Simulation summary

compound, space group, method, result
C2H6NaO3PSe, No. 14, r2SCAN+rVV10 shifted to the HSE06 gap, refractive index at long wavelengths 1.67; electronic permittivity 2.77; refractive index at 589 nm 1.69; birefringence at long wavelengths 0.102; birefringence at 589 nm 0.113; Abbe number 43
In3Sc5Sr, No. 193, DFT (r2SCAN), elastic constant (C11) 115 GPa; elastic constant (C12) 45.9 GPa; elastic constant (C13) 26.9 GPa; elastic constant (C33) 97.7 GPa; elastic constant (C44) 39.3 GPa